Computed values

According to r2SCAN meta-GGA, Cu2GaAlSe4 (space group I-42m) (T = 600 K) has a frequency ω at which the normalized cumulative κL reaches 50% of 31 cm^-1 and a frequency ω at which the normalized cumulative κL reaches 90% of 81 cm^-1.